We ran r²SCAN with spin–orbit coupling on holes in rock-salt ScN (remark: The undoped crystal's own electrons and holes change the coefficient by 10 μV/K or more up to 10¹⁹ per cm³ at 600 K and up to 10²⁰ at 900 K, and the second set's often at heavier doping and lower temperature too. Those values, of which some even have their sign reversed, hang on the gap, and on giving electrons and holes the same relaxation time. r2SCAN usually makes a gap too narrow. HSE06 gives these bands a gap of 0.91 eV) and found that its thermoelectric power (TEP) at 300 K with doping of 1e+18 per cubic centimetre is 484 μV/K, its thermoelectric power (TEP) at 300 K with doping of 1e+19 per cubic centimetre is 294 μV/K, its thermoelectric power (TEP) at 300 K with doping of 1e+20 per cubic centimetre is 124 μV/K and its thermoelectric power (TEP) at 300 K with doping of 1e+21 per cubic centimetre is 33 μV/K.